Task: estimate the PET-OMat-S (machine-learned potential) result for PtRh4Ti5 in P4/mmm.
Answer: mean atomic volume 15.2 Å³/atom

Q: What does AM05+U give for RbMoSeO6 in P312 (+3% uniaxial strain along [11-20])?
A: The calculated electronic band gap is 0.00 eV.

Task: estimate the LDA result for GeO4Ti in P2/c.
Answer: mean atomic volume 9.5 Å³/atom

Q: What does HSEsol give for SeTeV in P2/m?
A: The magnetization M is 0.41 μB per atom.